- a-SiO₂ with an OH site density of 4.1 sites/nm², reaction O-H* + Ru(cymene)(chd) → O-Ru(chd)(cymene·H)* (Ru(cymene)(chd) = (1,3-cyclohexadiene)(p-cymene)ruthenium) at a full inhibitor layer of bis(dimethylamino)dimethylsilane (bound by SiMe2(NMe2)2 + H* → SiC4H12N* + C2H7N; 2.1 per nm²), less one molecule per cell,, 1.45 nm² cell, gas at 10 Pa: transition-state theory on rev-vdW-DF2//r2SCAN+rVV10 (remark: not checked against measurements; one patch of a glass that a learned potential made; the product can fall back, so it assumes a further step that takes 1 s; the reference layer relaxed to a lower form; the slab has a lower form; with estimated vibrations) log10 of the net rate per site in s⁻¹, ignoring competing reactions (150 °C) -22.7, log10 of the net rate per site in s⁻¹, ignoring competing reactions (250 °C) -21.5, log10 of the net rate per site in s⁻¹, ignoring competing reactions (350 °C) -20.6